Formula; Case; Functional; Remark; log10 of the uptake selectivity for W(110) over SiO2 (ratio of rates) at 250 °C; log10 of the uptake selectivity for W(110) over SiO2 (ratio of rates) at 400 °C; log10 of the uptake selectivity for W(110) over SiO2 (ratio of rates) at 550 °C
bare W(110) as against amorphous SiO2 with 4.1 × 10¹⁴ OH/cm²; "initial uptake of MoOCl4 after the inhibitor aniline (100 Pa; a full layer wherever it stays), 10 Pa precursor partial pressure"; transition-state theory on r2SCAN+rVV10 (no better than guessing on published processes); "this method missed its lab check on sticking probabilities; first steps on ideal surfaces, not a film's selectivity; one patch of a glass that a learned potential made; the slab has a lower form; this approach missed its lab check on selectivity; uptake on W(110) may be too high"; 1.2; 1.8; 2.3